Calculated properties

[r²SCAN+rVV10] uncovered (110) face of tantalum, surface Ta atom (bonded to 10 Ta, and to B and Cl of the adsorbate; 0.1 Å above the adsorbate-free surface's top heavy atom; one of 2 alike) beside the adsorbed product of the step BCl3 → BCl2* + Cl*, coverage 0.81 per nm² (remark: the product may have lower forms): shortest Ta-Ta bond distance = 2.81 Å, length of the longest tantalum–tantalum bond = 3.34 Å, bond length between surface Ta and adsorbate B = 2.55 Å, bond length between surface Ta and adsorbate Cl = 2.78 Å